First-principles data

V_O in amorphous In-Ga-O (In:Ga = 2:1 at. ratio), 180-atom sample no. 6 by HISS + transition-state theory with r²SCAN prefactors (remark: a learned potential made the glass; not checked against measurements; corrected for the glass's own relaxation) -> log10 of the Arrhenius prefactor of the diffusivity in cm²/s for charge +2 between 100 and 400 °C -0.5
rutile TiO2 (P42/mnm), Al on Ti's site next to a vacancy of O, charge +1, atom: Ti with 5 O at 1.77 to 1.97 Å, 2.2 Å from the defect by HSE06 ΔSCF on r²SCAN geometries (remark: such values missed their lab check, which had only other elements) -> Ti 2p binding energy shift with respect to the pristine bulk -0.33 eV